Computed values

Crystal	Space group	Case	Theory	Result
Al2CoTi2	I4mm	Ti_{Co}^0, 25-atom supercell	r²SCAN+rVV10	DOS near EF (about ±0.4 eV) 0.798 states/eV per atom
Ir3Sc5	P63/mcm	H_{i}^0, 32-atom supercell	TM	DOS near EF (about ±0.4 eV) 0.763 states/eV per atom
CoPtO2 delafossite	-	Cl_{O}, 1 of 14 replaced	r²SCAN+rVV10	DOS near EF (about ±0.4 eV) 0.392 states/eV per atom
In6Pt	P4/mmm	Co_{Pt}, 1 of 4 replaced	HSE	DOS near EF (about ±0.4 eV) 0.435 states/eV per atom
La4Co2ZnCd2	Pm	-	MS1	DOS near EF (about ±0.4 eV) 0.799 states/eV per atom
Sn5La8Te	I-4	V_{La}^0 (site 1 of 2), 28-atom supercell	r²SCAN+SOC	DOS near EF (about ±0.4 eV) 0.608 states/eV per atom
Ca3CoIn3Sn2	P-62m	neutral Sn-on-Ca antisite, 27-atom cell	HSEsol	DOS near EF (about ±0.4 eV) 0.219 states/eV per atom
Co5Si3	P63/mcm	V_{Si}^0, 32-atom supercell	r²SCAN	DOS near EF (about ±0.4 eV) 0.557 states/eV per atom; electron spin polarization in an energy window around EF -47.23 %; total magnetic moment per cell 22.3 Bohr magnetons; largest local spin magnetic moment μ_spin 1.708 Bohr magnetons
L10 CuAu	-	Ga_{Cu}, 1 of 16 replaced	r²SCAN	DOS near EF (about ±0.4 eV) 0.288 states/eV per atom
Ag2Pd9Pt	P4/mmm	-	vdW-DF3-opt2	DOS near EF (about ±0.4 eV) 1.355 states/eV per atom
SnIn3Cu8	P3m1	V_{In}^0 (next to 12 Cu and 4 In), 36-atom supercell	HSE	DOS near EF (about ±0.4 eV) 0.224 states/eV per atom
AlTa4C3	P63/mmc	-	SCAN	DOS near EF (about ±0.4 eV) 0.309 states/eV per atom